Calculated properties

| formula | space group | system | functional | average distance between the defect Cl atom and 2 neighboring Zr atoms [Å] | total spin magnetic moment [μB] |
|---|---|---|---|---|---|
| monoclinic ZrO₂ | P2₁/c, No. 14 | Cl on the O site, q = +1, 3-coordinate O site, point group C1 | r²SCAN | 2.435 | 0 |